1. monoclinic HfO2 (P21/c), vacancy of Hf, net spin 1 μB at charge -3 and 0 μB at charge -4: DFT (r2SCAN) (remark: one charge is never the lowest (negative U)) mass-weighted displacement ΔQ between charge states -3 and -4 3.39 amu^½ Å, peak atomic displacement for the -3/-4 charge-state pair 0.26 Å
2. 4H-SiC (P63mc), interstitial Ti, net spin 2 μB at charge +2 and 3 μB at charge +1: hybrid DFT (HSE06) mass-weighted displacement ΔQ between charge states +2 and +1 0.74 amu^½ Å, peak atomic displacement for the +2/+1 charge-state pair 0.05 Å
3. beta-trisilicon tetranitride, N antisite on the Si site (N$_{Si}$), net spin 1 μB at charge 0 and 0 μB at charge -1, in a metastable form at charge 0: hybrid DFT (HSE06) mass-weighted displacement ΔQ between charge states 0 and -1 0.98 amu^½ Å, peak atomic displacement for the 0/-1 charge-state pair 0.10 Å
4. α-quartz silicon(IV) oxide, substitutional Cu impurity at the Si site (Cu$_{Si}$), net spin 4 μB at charge +1 and 3 μB at charge 0: HISS (remark: the same atoms are lower as another defect) mass-weighted displacement ΔQ between charge states +1 and 0 4.23 amu^½ Å, peak atomic displacement for the +1/0 charge-state pair 0.31 Å
5. diamond cubic Si (Fd-3m), vacancy of Si next to interstitial O, net spin 0 μB at charge 0 and 1 μB at charge -1: HISS mass-weighted displacement ΔQ between charge states 0 and -1 2.47 amu^½ Å, peak atomic displacement for the 0/-1 charge-state pair 0.22 Å